Simulation summary

| Crystal | System | Functional | Remark | Result |
|---|---|---|---|---|
| bare Mo(110) | reaction [CHO2]* + Mo(CO)6 → [CHO2]Mo(CO)5* + CO at a full inhibitor layer of HCOOH (bound by HCOOH → CHO2* + ½ H2; 7.2 per nm²), less one molecule per cell,, 1.54 nm² cell, gas at 10 Pa | transition-state theory on r2SCAN+rVV10 | not checked against measurements; with estimated vibrations | log10 of the net rate per site in s⁻¹, ignoring competing reactions (150 °C) -10.9; log10 of the net rate per site in s⁻¹, ignoring competing reactions (250 °C) -9.5; log10 of the net rate per site in s⁻¹, ignoring competing reactions (350 °C) -8.5 |
| amorphous Si3N4 with 4.3 NH2 and 4.3 NH per nm², carrying the product of N-H* + MoCp2H2 → N-MoH2(C5H5)* + CpH | reaction MoH2(C5H5)* + H2 → MoH3* + CpH, at a gas pressure of 10 Pa, in a 1.16 nm² simulation cell | transition-state theory on HSE06-D3(BJ)//r2SCAN+rVV10 | not checked against measurements; a lower path may exist; includes a rearrangement of the surface; its edge-sharing tetrahedra may be unusually reactive; one patch of a glass that a learned potential made; the product can fall back, so it assumes a further step that takes 1 s; the slab has a lower form; with estimated vibrations | log10 of the net rate per site in s⁻¹, ignoring competing reactions (150 °C) -18.3; log10 of the net rate per site in s⁻¹, ignoring competing reactions (250 °C) -17.0; log10 of the net rate per site in s⁻¹, ignoring competing reactions (350 °C) -14.9; log10 of the net rate per site in s⁻¹, ignoring competing reactions (450 °C) -11.9 |
| clean (100)-oriented TiN surface | reaction [C4H9S]* + AlHMe2 → Me* + [C4H9S]AlHMe (AlHMe2 = hydridodimethylaluminium) at a full inhibitor layer of butanethiol (bound by BuSH → C4H9S* + ½ H2; 5.6 per nm²), at a gas pressure of 10 Pa, in a 1.78 nm² simulation cell | transition-state theory on r2SCAN+rVV10 | not checked against measurements; from a constrained structure, not a true saddle; in the adsorbed product the ligand only bridges to the surface; its electronic state is in doubt; other bonds change too; the reference layer relaxed to a lower form; the top may be a constrained point on the way into the layer; with estimated vibrations | log10 of the net rate per site in s⁻¹, ignoring competing reactions (150 °C) -11.1; log10 of the net rate per site in s⁻¹, ignoring competing reactions (250 °C) -8.9; log10 of the net rate per site in s⁻¹, ignoring competing reactions (350 °C) -7.4 |
| hydroxylated monoclinic ZrO2(-111), with 4.5 bridging OH per nm² | reaction Zr(NMe2)4 → Zr(NMe2)3* + NMe2* (Zr(NMe2)4 = tetrakis(dimethylamido)zirconium) at a full inhibitor layer of aniline (bound by aniline + OH* → C6H6N* + H2O; 2.3 per nm²), less one molecule per cell,, 1.33 nm² cell, gas at 10 Pa | transition-state theory on r2SCAN+rVV10 | not checked against measurements; other bonds change too; the product can fall back, so it assumes a further step that takes 1 s; with estimated vibrations | log10 of the net rate per site in s⁻¹, ignoring competing reactions (150 °C) 4.0; log10 of the net rate per site in s⁻¹, ignoring competing reactions (250 °C) 2.4; log10 of the net rate per site in s⁻¹, ignoring competing reactions (350 °C) -1.4 |
| bare W(110) | reaction SiH2(NEt2)2 → SiH(NEt2)2* + H* (SiH2(NEt2)2 = bis(diethylamino)silane) at a full inhibitor layer of aniline (bound by aniline → C6H6N* + ½ H2; 2.7 per nm²), 1.48 nm² cell, gas at 10 Pa | transition-state theory on rev-vdW-DF2//r2SCAN+rVV10 | not checked against measurements; assumes that the H is carried off; from a constrained structure, not a true saddle; the top may be a constrained point on the way into the layer; with estimated vibrations | log10 of the net rate per site in s⁻¹, ignoring competing reactions (150 °C) -1.9; log10 of the net rate per site in s⁻¹, ignoring competing reactions (250 °C) -2.1; log10 of the net rate per site in s⁻¹, ignoring competing reactions (350 °C) -2.1 |
| (0001)-oriented Ru with a (2×2) superstructure of hcp-bound O (one O per four surface Ru atoms) | reaction Hf(NMe2)4 → C8H23HfN4* + H* (by C-H scission, on the surface's metal atoms; Hf(NMe2)4 = tetrakis(dimethylamido)hafnium) at a full inhibitor layer of (dimethylamino)trimethylsilane (bound by SiMe3(NMe2) → SiC3H9* + C2H6N*; 1.1 per nm²), at a gas pressure of 10 Pa, in a 1.76 nm² simulation cell | transition-state theory on rev-vdW-DF2//r2SCAN+rVV10 | not checked against measurements; assumes that the H is carried off; the inhibitors move aside, over an unknown barrier; with estimated vibrations | log10 of the net rate per site in s⁻¹, ignoring competing reactions (150 °C) -7.5; log10 of the net rate per site in s⁻¹, ignoring competing reactions (250 °C) -7.1; log10 of the net rate per site in s⁻¹, ignoring competing reactions (350 °C) -6.9 |
| OH-terminated amorphous Al2O3 (7.2 OH nm⁻²) | reaction O-H* + InMe3 → O-InMe2* + CH4 (InMe3 = trimethylindium) at a full inhibitor layer of aniline (bound by aniline + OH* → C6H6N* + H2O; 4.5 per nm²), less one molecule per cell,, at a gas pressure of 10 Pa, in a 1.11 nm² simulation cell | transition-state theory on HSE06-D3(BJ)//r2SCAN+rVV10 | not checked against measurements; one patch of a glass that a learned potential made; the slab has a lower form; with estimated vibrations | log10 of the net rate per site in s⁻¹, ignoring competing reactions (150 °C) -6.1; log10 of the net rate per site in s⁻¹, ignoring competing reactions (250 °C) -5.6; log10 of the net rate per site in s⁻¹, ignoring competing reactions (350 °C) -5.2 |
| amorphous SiO2 with 4.1 OH per nm² | reaction CoCp(CO)2 → Co(C5H5)(CO)* + CO (CoCp(CO)2 = dicarbonyl(cyclopentadienyl)cobalt) at a full inhibitor layer of acetic acid (bound by AcOH + OH* → C2H3O2* + H2O; 3.4 per nm²), less one molecule per cell,, 1.45 nm² cell, gas at 10 Pa | transition-state theory on r2SCAN+rVV10 | not checked against measurements; a higher saddle may lie on the way; no saddle was found; one patch of a glass that a learned potential made; the products lie above the transition state; the slab has a lower form; with estimated vibrations | log10 of the net rate per site in s⁻¹, ignoring competing reactions (150 °C) -17.4; log10 of the net rate per site in s⁻¹, ignoring competing reactions (250 °C) -13.9; log10 of the net rate per site in s⁻¹, ignoring competing reactions (350 °C) -11.6 |
| clean Cu(111) | reaction [C4H3S]* + Ru(tmm)(CO)3 → [C4H3S]Ru(tmm)(CO)2* + CO (Ru(tmm)(CO)3 = tricarbonyl(trimethylenemethane)ruthenium) at a full inhibitor layer of thiophene (bound by thiophene → C4H3S* + ½ H2; 4.7 per nm²), less one molecule per cell,, at a gas pressure of 10 Pa, in a 1.48 nm² simulation cell | transition-state theory on r2SCAN+rVV10 | not checked against measurements; an unconfirmed saddle; the separated products may be too high; with estimated vibrations | log10 of the net rate per site in s⁻¹, ignoring competing reactions (150 °C) -17.8; log10 of the net rate per site in s⁻¹, ignoring competing reactions (250 °C) -14.6; log10 of the net rate per site in s⁻¹, ignoring competing reactions (350 °C) -12.4 |
| OH-terminated amorphous HfO2 (6.7 OH nm⁻²) | reaction O-[C4H12NSi]* + Hf(OiPr)4 → O-Hf(OiPr)3* + [C4H12NSi]OiPr (Hf(OiPr)4 = tetraisopropoxohafnium) at a full inhibitor layer of bis(dimethylamino)dimethylsilane (bound by SiMe2(NMe2)2 + H* → SiC4H12N* + C2H7N; 1.7 per nm²), at a gas pressure of 10 Pa, in a 1.19 nm² simulation cell | transition-state theory on optB88-vdW//r2SCAN+rVV10 | not checked against measurements; crowded by its periodic images; one patch of a glass that a learned potential made; with estimated vibrations | log10 of the net rate per site in s⁻¹, ignoring competing reactions (150 °C) -13.1; log10 of the net rate per site in s⁻¹, ignoring competing reactions (250 °C) -11.4; log10 of the net rate per site in s⁻¹, ignoring competing reactions (350 °C) -10.3 |
| clean Co(0001) | reaction Ru(EtCp)2 → Ru(EtCp)* + EtCp* (Ru(EtCp)2 = bis(ethylcyclopentadienyl)ruthenium) at a full inhibitor layer of butylphosphonic acid (bound by BuPO3H2 → PC4H10O3* + ½ H2; 5.4 per nm²), at a gas pressure of 10 Pa, in a 1.47 nm² simulation cell | transition-state theory on optB88-vdW//r2SCAN+rVV10 | not checked against measurements; a surface atom is drawn up, over an unknown barrier; from a constrained structure, not a true saddle; the final products' energy is unknown; the top may be a constrained point on the way into the layer; with estimated vibrations | log10 of the net rate per site in s⁻¹, ignoring competing reactions (150 °C) -51.9; log10 of the net rate per site in s⁻¹, ignoring competing reactions (250 °C) -42.2; log10 of the net rate per site in s⁻¹, ignoring competing reactions (350 °C) -35.6 |
| amorphous TiO2 with 4.1 OH per nm² | reaction O-H* + Mo(C6H6)2 → O-Mo(C6H6)(C6H6·H)*, 1.46 nm² cell, gas at 10 Pa | transition-state theory on rev-vdW-DF2//r2SCAN+rVV10 | this method missed its lab check on sticking probabilities; a lower path may exist; a structure isn't fully relaxed; an electron probably moves on adsorption; one patch of a glass that a learned potential made; the adsorbed molecule is an ion; the path was followed in a higher electronic state; the product can fall back, so it assumes a further step that takes 1 s; with estimated vibrations | log10 of the net rate per site in s⁻¹, ignoring competing reactions (150 °C) -5.9; log10 of the net rate per site in s⁻¹, ignoring competing reactions (250 °C) -4.8; log10 of the net rate per site in s⁻¹, ignoring competing reactions (350 °C) -5.8; log10 of the net rate per site in s⁻¹, ignoring competing reactions (450 °C) -6.7 |
| model Ru native oxide: disordered RuO2 overlayer on Ru(0001), 3.8 OH per nm² | reaction Ru(chd)(CO)3 → Ru(chd)(CO)2* + CO (Ru(chd)(CO)3 = tricarbonyl(1,3-cyclohexadiene)ruthenium), at a gas pressure of 10 Pa, in a 1.57 nm² simulation cell | transition-state theory on optB88-vdW//r2SCAN+rVV10 | r2SCAN+rVV10 missed its lab check on sticking probabilities; a lower, reacted state exists; a structure isn't fully relaxed; its electronic state is in doubt; one patch of a glass that a learned potential made; other bonds change too; with estimated vibrations | log10 of the net rate per site in s⁻¹, ignoring competing reactions (150 °C) -1.7; log10 of the net rate per site in s⁻¹, ignoring competing reactions (250 °C) -1.0; log10 of the net rate per site in s⁻¹, ignoring competing reactions (350 °C) -1.1; log10 of the net rate per site in s⁻¹, ignoring competing reactions (450 °C) -1.2 |
| amorphous MoO3 with 4.1 OH per nm² (a model of molybdenum's native oxide), carrying the product of O-H* + Ru(C6H6)(chd) → O-Ru(C6H6)(chd·H)* | reaction Ru(C6H6)(chd·H)* + H2 → RuH(C6H6)* + chd·H2, 1.46 nm² cell, gas at 10 Pa | transition-state theory on rev-vdW-DF2//r2SCAN+rVV10 | not checked against measurements; a lower path may exist; one patch of a glass that a learned potential made; the precursor's own reaction is doubtful; with estimated vibrations | log10 of the net rate per site in s⁻¹, ignoring competing reactions (150 °C) -15.1; log10 of the net rate per site in s⁻¹, ignoring competing reactions (250 °C) -11.6; log10 of the net rate per site in s⁻¹, ignoring competing reactions (350 °C) -9.3; log10 of the net rate per site in s⁻¹, ignoring competing reactions (450 °C) -7.6 |
| Si(110), with one H on each top Si atom | reaction Si-H* + MoO2Cl2 → Si-Cl* + MoHO2Cl, 1.25 nm² cell, gas at 10 Pa | transition-state theory on rev-vdW-DF2//r2SCAN+rVV10 | this method missed its lab check on sticking probabilities | log10 of the net rate per site in s⁻¹, ignoring competing reactions (150 °C) -12.2 |
| clean Pt(111) | reaction [C4H9O3P]H* + Hf(NMe2)4 → [C4H9O3P]Hf(NMe2)3* + HNMe2 (Hf(NMe2)4 = tetrakis(dimethylamido)hafnium) at a full inhibitor layer of butylphosphonic acid (bound by BuPO3H2 → PC4H10O3* + ½ H2; 4.8 per nm²), less one molecule per cell,, at a gas pressure of 10 Pa, in a 1.67 nm² simulation cell | transition-state theory on rev-vdW-DF2//r2SCAN+rVV10 | not checked against measurements; an upper limit; the reference layer relaxed to a lower form; with estimated vibrations | log10 of the net rate per site in s⁻¹, ignoring competing reactions (150 °C) 4.1; log10 of the net rate per site in s⁻¹, ignoring competing reactions (250 °C) 4.1; log10 of the net rate per site in s⁻¹, ignoring competing reactions (350 °C) 4.0 |